Simulation summary

Task: estimate the r²SCAN+rVV10 result for the band of the antisymmetric Si-O stretch of O bonded to two Si (one mode per cell) at the reacting site after the step O-H* + SiMe3Cl → O-SiMe2Cl* + CH4 on α-cristobalite SiO2(101) with 4.9 single silanols per nm² (1.6 nm² cell) (remark: not checked against measurements; the product may have lower forms).
Answer: integrated IR absorption intensity per cell, polarised along the surface normal 370 km/mol